r2SCAN meta-GGA run on CaNi2 (space group P6/mmm) finished: mean atomic volume = 17.7 Å³ per atom
r2SCAN meta-GGA run on titanium diphosphide (TiP2) (space group Cmc21), (010)-oriented surface finished: E_surf = 1.00 J/m^2
HSE06 hybrid DFT run on iron germanium telluride (Fe3GeTe2) (space group P63/mmc) finished: calculated energy gap = 0.00 eV
r2SCAN meta-GGA run on cubic Laves phase erbium dialuminide finished: mean atomic volume = 19.6 Å³ per atom